Task: estimate the GGA-PBEsol result for a neutral zinc vacancy (next to 2 Pt and 1 Zn) in orthorhombic intermetallic Y2PtZn3 (Pmm2) (24-atom cell).
Answer: density of states N(E) averaged over approximately E_F ± 0.4 eV 0.656 states/eV per atom

Task: estimate the GGA-PBEsol result for a neutral V-on-W antisite (next to 5 V and 9 W) in V3W5 (P4/mmm) (32-atom cell).
Answer: density of states N(E) averaged over approximately E_F ± 0.4 eV 0.661 states/eV per atom

Q: What does GGA-PBEsol give for silver substituting for palladium in tetragonal intermetallic Pd2AuZn3 (P4/mmm) (12.5% Ag)?
A: The density of states N(E) averaged over approximately E_F ± 0.4 eV is 0.309 states/eV per atom.

Q: What does MS-PBEl give for tetragonal intermetallic Ru3NiAl4 (I4/mmm) (remark: doubtful)?
A: The density of states N(E) averaged over approximately E_F ± 0.4 eV is 0.422 states/eV per atom.